r2SCAN+D3(BJ) gives HfNbSn2S8 (P3m1) a density of states within about 0.4 eV of the Fermi level of 0.189 states/eV per atom.
PBEsol predicts that Ti3CoSi2 (Pnnm) has a density of states within about 0.4 eV of the Fermi level of 0.784 states/eV per atom, a shear modulus (Hill average) of 101.6 GPa, a Young's modulus (Hill average) of 253.1 GPa, a Poisson's ratio (Hill average) of 0.245, a longitudinal speed of sound in a polycrystal of 7.649 km/s and a transverse speed of sound in a polycrystal of 4.445 km/s.
LDA (VWN) predicts that cubic niobium metal (Fd-3m) has a density of states within about 0.4 eV of the Fermi level of 1.072 states/eV per atom.
HSE06 gives the neutral B_i defect in rhombohedral Pd3AuP8 (R-3) (24 atoms per supercell) a density of states within about 0.4 eV of the Fermi level of 0.273 states/eV per atom.